According to PET-MAD-S 1.6+D3(BJ) (machine-learned potential), ordered Sb2Se1.5Te1.5 in #31 (biaxial ε_∥ = +1%, (010) plane) has an energy relative to the unstrained cell of 0.882 meV/atom and a mean in-plane stress, positive in tension of 0.480 GPa.